Calculated properties

With PET-OMat-S (machine-learned potential), we obtain for CsRbLi2Cl4 (space group Amm2) a Hill-averaged shear modulus GH of 8.29 GPa, a VRH-averaged elastic modulus E of 21.36 GPa, a frequency of the highest optical mode at Γ in the computed cell of 351.3 cm⁻¹, a ν (Hill average) of 0.289, a longitudinal wave velocity of the polycrystalline aggregate of 3.237 km s⁻¹ and a transverse sound velocity vt of the polycrystalline aggregate of 1.765 km s⁻¹.

Calculations on Zn8S6SeTe (space group R3m) with Stillinger-Weber (force field) yield a Hill-averaged shear modulus GH of 32.94 GPa, a VRH-averaged elastic modulus E of 89.01 GPa, an elastic stiffness constant C11 of 165.6 GPa, an elastic stiffness constant C12 of 83.23 GPa, an elastic stiffness constant C13 of 69.54 GPa and an elastic stiffness constant C33 of 130.6 GPa.